Calculated properties

MS2 run on Sn₂Si₅C in Cmm2 (remark: doubtful: it includes the strain energy of another functional's geometry) finished: formation energy = 0.39 eV per atom
HSE06 run on Ta₂VCN₂ in Cm (remark: doubtful: it includes the strain energy of another functional's geometry) finished: formation energy = -0.93 eV per atom
MACE-MPA-0 (machine-learned potential) run on LuHOSe in P2₁/m finished: formation energy = -2.07 eV per atom
PET-OMat-S (machine-learned potential) run on SnSiGe2 in P3m1 finished: formation energy = 0.09 eV per atom